Task: estimate the DFT-r2SCAN result for CuAl3As2Te2 [P-4m2].
Answer: lattice parameter along the a axis 4.120 angstrom, cell length c 11.80 angstrom, volumetric mass density 4.555 g/cm3 and mean NN distance 2.507 angstrom